First-principles data

DFT-r2SCAN predicts that tetragonal barium palladium zinc phosphide (Ba2Pd7ZnP3) (space group I-4m2) has a volume of 19 Å³/atom.